orthorhombic ZnSiN2 [Pna2_1, #33]; r2SCAN+D3(BJ); static dielectric constant 9